DFT results

1. beta-Si3N4 [P63/m], P on Si's site next to Ti on Si's site, charge 0, spin 1/2, about C1 symmetry, nucleus: Ti with 4 N at 1.91 to 1.98 Å, part of the defect and with the most spin: PBEsol on HSE06 geometries (remark: transition-metal guests' couplings missed their lab check; the orbital term is left out, and may be large) dipolar hyperfine constant T for ⁴⁷Ti (A∥ = a_iso + 2T) -12.1 MHz
2. HfZrO4 [Pc], Ti on the Hf site neighboring C on the O site, polar orthorhombic phase, Hf and Zr in alternate (001) planes, charge +1, spin 1/2, on the O site with 2 Hf and 1 Zr at a mean 2.11 Å, about C1 symmetry, nucleus: Ti with 6 O at 1.96 to 2.33 Å and 1 C at 2.02 Å, part of the defect, 2.02 Å from the atom with the most spin: PBEsol on HSE06 geometries (remark: transition-metal guests' couplings missed their lab check; this charge is never the stable one; the orbital term is left out, and may be large) dipolar hyperfine constant T for ⁴⁷Ti (A∥ = a_iso + 2T) 0.24 MHz
3. HfO2 [Pca2_1], Ti on the Hf site neighboring F on the O site, charge 0, spin 1/2, on the O site with 3 Hf at a mean 2.10 Å, about C1 symmetry, nucleus: Ti with 6 O at 2.04 to 2.39 Å and 1 F at 2.15 Å, part of the defect and with the most spin: DD-PBE0 on HSE06 geometries (remark: transition-metal guests' couplings missed their lab check; the electron may be partly the host's own; the orbital term is left out, and may be large) dipolar hyperfine constant T for ⁴⁷Ti (A∥ = a_iso + 2T) 18.0 MHz
4. 4H-SiC [P6_3mc], Ti on the Si site neighboring F on the C site, 4H polytype, charge 0, spin 1/2, on the hexagonal site of Si and the quasi-cubic site of C, about Cs symmetry, nucleus: Ti with 3 C at 1.99 to 2.08 Å and 1 F at 2.02 Å, part of the defect and with the most spin: r²SCAN on HSE06 geometries (remark: transition-metal guests' couplings missed their lab check; the orbital term is left out, and may be large; in a test radical the isotropic part was over 25% off the all-electron value) dipolar hyperfine constant T for ⁴⁷Ti (A∥ = a_iso + 2T) 8.74 MHz
5. B1 MgO, O vacancy defect neighboring Ti on the Mg site, charge -1, spin 3/2, about C4v symmetry, nucleus: Ti with 5 O at 2.23 to 2.36 Å, part of the defect and with the most spin: r²SCAN on HSE06 geometries (remark: transition-metal guests' couplings missed their lab check; the orbital term is left out, and may be large; in a test radical the isotropic part was over 25% off the all-electron value) dipolar hyperfine constant T for ⁴⁷Ti (A∥ = a_iso + 2T) 0.95 MHz
6. rutile (TiO2), O vacancy defect neighboring Ga on the Ti site, charge 0, spin 1/2, about C1 symmetry, nucleus: Ti with 6 O at 2.00 to 2.02 Å, with the most spin: HSE06 (remark: hardly checked against measurements for such a metal; the defect's images may have set the spin's place; the orbital term is left out, and may be large) dipolar hyperfine constant T for ⁴⁷Ti (A∥ = a_iso + 2T) 12.4 MHz